Calculated properties

formula; space group; theory; energy of formation [eV per atom]
Hg2PBr; R3m; DFT (LDA); -0.19
V3WO8; Pmmm; PW91; -2.49